{"formula": "Zn3Sb2", "sg": "P-42_1m, No. 113", "xc": "r²SCAN", "computed Eg (with SOC) [eV]": 0.00}
{"formula": "Nb2Cr3Ir", "sg": "P6_3/mmc, No. 194", "xc": "r²SCAN", "total DOS at the Fermi energy calculated with SOC [per eV per atom]": 0.83, "E_coh with spin-orbit coupling [eV per atom]": 5.04}
{"formula": "NaCeTiO4", "sg": "P4/nmm, No. 129", "xc": "r²SCAN+U", "volume per atom [Å^3/atom]": 13.1}
{"formula": "Zr3InN", "sg": "P4/mbm", "xc": "r²SCAN", "electronic density of states at the Fermi level N(EF) [per eV per atom]": 0.47}
{"formula": "Y2NiGa3", "sg": "Pmm2, No. 25", "xc": "r²SCAN", "free-carrier plasma energy without interband screening [eV]": 4.40, "smallest principal value of unscreened ħω_p [eV]": 2.66, "first (lowest) plasmon energy [eV]": 14.23, "Q_LSP (−ε′/ε″) at 633 nm": 0.47, "percentage of solar radiation absorbed by an opaque slab [%]": 42, "visible light transmission (VLT) through a 10 nm film [%]": 36}
{"formula": "Gd2MgGeO6", "sg": "R-3, No. 148", "xc": "r²SCAN", "computed smallest direct band-gap energy Eg,dir [eV]": 4.60}
{"formula": "CeAuSn", "sg": "P6_3mc, No. 186", "xc": "r²SCAN", "n-type DOS effective mass [m_0]": 1.2, "conduction-band effective DOS at 300 K [per cm³]": 3.3e+19, "energy distance to the next-lowest conduction band with the same spin orientation [eV]": 0.10, "effective hole mass [m_0]": 0.26, "DOS effective mass m*_DOS (holes) [m_0]": 0.47, "effective density of states for holes at T = 300 K [per cm³]": 8.2e+18}
{"formula": "BaSeF6", "sg": "R-3m, No. 166", "xc": "r²SCAN", "average Ba Bader charge [e]": 1.81, "average Se Bader charge [e]": 2.32, "average F Bader charge [e]": -0.69}
{"formula": "NaC4N3", "sg": "P-1, No. 2", "xc": "r²SCAN", "hydrostatic pressure coefficient of the energy gap [meV/GPa]": 103, "computed ∂Eg/∂(ln V) [eV]": -1.52, "computed slope of the minimum direct gap vs. ln(V/V0) [eV]": -1.31, "incompressibility K [GPa]": 14.7}
{"formula": "Ba4SnI4", "sg": "C2/m, No. 12", "xc": "r²SCAN+rVV10", "mass per unit volume [g/cm^3]": 4.45}
{"formula": "Rb2Co(SeO4)2·6H2O Tutton's salt", "xc": "r²SCAN+U shifted to the HSE06 gap", "lowest photon energy with direct absorption coefficient α_dir ≥ 1 μm⁻¹ [eV]": 6.09, "computed optical absorption onset relative to Eg [eV]": 1.44, "lowest photon energy with direct absorption coefficient α_dir ≥ 10 μm⁻¹ [eV]": 6.96, "direct optical absorption coefficient α at λ = 589 nm [per μm]": 0.00, "ideal PCE at 0.5 μm absorber thickness (direct transitions only) [%]": 0.0}
{"formula": "Mg4In3Bi", "sg": "Pmma, No. 51", "xc": "r²SCAN", "free-carrier plasma energy without interband screening [eV]": 6.40, "smallest principal value of unscreened ħω_p [eV]": 5.88, "first (lowest) plasmon energy [eV]": 11.56, "Q_LSP (−ε′/ε″) at 633 nm": 1.1, "percentage of solar radiation absorbed by an opaque slab [%]": 17, "visible light transmission (VLT) through a 10 nm film [%]": 16}
{"formula": "SrHAt", "sg": "P4/nmm, No. 129", "xc": "r²SCAN+rVV10 shifted to the HSE06 gap", "refractive index perpendicular to the c axis at 589 nm": 2.22, "refractive index n in the crystallographic c direction at λ = 589 nm": 2.24}
{"formula": "CaCe2PN5", "sg": "I4/mcm, No. 140", "xc": "r²SCAN", "nearest-neighbour P–N distance [Å]": 1.65, "nearest-neighbour Ce–N distance [Å]": 2.32, "nearest-neighbour Ca–N distance [Å]": 2.64}
{"formula": "NaHgPO4", "sg": "Cmcm", "xc": "r²SCAN", "C11 [GPa]": 111, "C12 [GPa]": 29.8, "C13 [GPa]": 44.5, "C22 [GPa]": 100, "C23 [GPa]": 64.8, "C33 [GPa]": 293}
{"formula": "SO2", "sg": "Aea2, No. 41", "xc": "r²SCAN+rVV10", "hole effective mass along the c axis [m_0]": 1.3, "hole mass along the b-axis [m_0]": 1.9, "hole effective mass along [100] [m_0]": 4.5}